Simulation summary

r2SCAN gives the (110) face of monoclinic BaSr3Zn2 (C2/m) (4.3 Å film) an electron work function of 2.34 eV.
r2SCAN predicts that the (100) face of monoclinic CaSc2Zn9 (C2/m) (12.8 Å film) has an electron work function of 3.91 eV.
r2SCAN+rVV10 gives the (001) face of orthorhombic VCr3 (Cmcm) (8.1 Å film) an electron work function of 4.95 eV.
PBEsol+SOC predicts that a (010) film of CN (about 11 Å thick, with Ge for the outermost C) has an electron work function of 4.87 eV.
SCAN+rVV10 gives the (100) face of tetragonal LaAg2Si2 (I4/mmm) (8.5 Å film) an electron work function of 3.90 eV.
PBEsol gives a (11-20) film of ScInAl (about 14 Å thick, with Ga for the outermost Al) an electron work function of 4.24 eV.
LDA predicts that the (11-20) surface of BaMgAgGa (R3m) (9.4 Å film) has an electron work function of 2.87 eV.
LDA gives the (110) face of cubic MgPtCuIn (F-43m) (9.0 Å film) (remark: doubtful) an electron work function of 4.10 eV.
HSE06 gives the (100) face of tetragonal BaIrNiSi2 (I-4m2) (8.0 Å film) an electron work function of 3.20 eV.
PBEsol predicts that a (101)-cut slab of WRh3Al2 (about 11 Å thick ({301} on the underlying tetragonal axes)) has an electron work function of 4.11 eV.
SG4 gives the (11-20) face of rhombohedral Ag3Al (R-3m) (7.2 Å film) an electron work function of 4.21 eV.
r2SCAN predicts that the (001) surface of HfCrSi (Pnma) (11.7 Å film) has an electron work function of 4.20 eV.
PBEsol predicts that the (101) face of tetragonal Nb2Co2In (P4/mbm) (7.0 Å film) has an electron work function of 3.97 eV.
r2SCAN gives the (101) surface of Hf2IrCo2 (P4/mbm) (9.1 Å film) an electron work function of 3.71 eV.
HSE06 predicts that the (10-10) surface of HfNiGa (P-62m) (11.8 Å film) has an electron work function of 4.06 eV.
PBEsol predicts that the (001) face of monoclinic La8Al2Ge (C2/m) (13.4 Å film) has an electron work function of 2.85 eV.